Simulation summary

| crystal | case | theory | remark | Eb(H) referenced to H interstitial 6.0 Å inside a-InGaZnO4, bound > 0, EF = EC of a-InGaZnO4 [eV] |
|---|---|---|---|---|
| N on O's site with added H near the interface of amorphous SiO2 on amorphous InGaZnO4 | 6.3 Å into the amorphous InGaZnO4 from interface 2 | r2SCAN meta-GGA | one site in one model; not checked against measurements | 0.95 |